Calculated properties

r2SCAN+rVV10 run on RuAl(110) + 12.0 N/nm² (adsorbed on the bare surface), reaction 1/2 N2(g) → N(surface), 1.00 nm² supercell (remark: this method missed its lab check; a rebuilt layer, which a real surface needn't reach; r2SCAN+rVV10's magnetism here may be an artefact) finished: average ΔE of reaction over the coverage range from zero to the present coverage = -0.58 eV, avg. reaction energy, initial coverage 8.0 nm⁻², final coverage as stated = -0.74 eV